| Crystal | Symmetry | System | Method | Remark | A_iso(⁶⁹Ga) [MHz] | Anisotropic part (A∥ − a_iso)/2 of the ⁶⁹Ga hyperfine interaction [MHz] |
|---|---|---|---|---|---|---|
| α-gallium nitride | - | complex formed by a beryllium atom occupying a gallium lattice site and a phosphorus atom occupying a nitrogen lattice site, charge 0, spin 1/2, about Cs symmetry, nucleus: Ga with 4 N at 1.97 to 1.98 Å, 3.14 Å from the atom with the most spin | r²SCAN on HSE06 geometries | the isotropic part lacks core polarization; in a test radical the isotropic part was over 25% off the all-electron value | -15.6 | 1.08 |
| wurtzite AlN | P63mc | Ca on Al's site next to Ga on Al's site, charge +1, spin 1, about C1 symmetry, nucleus: Ga with 4 N at 1.92 to 1.95 Å, part of the defect, 1.95 Å from the atom with the most spin | HSE | the isotropic part lacks core polarization | -44.1 | 0.91 |